Simulation summary

When a substitutional Se impurity at the O site in corundum (aluminum(III) oxide) (charge state +4, Se relaxed off-center, resembling an interstitial–vacancy pair) is calculated with r2SCAN, the on-site force constant of Se along the softest direction is 9.6 eV/Å², the intermediate principal on-site spring constant k_mid of selenium is 30.8 eV/Å² and the maximum principal value of the onsite force-constant tensor Φ_ii of the selenium atom is 35.3 eV/Å².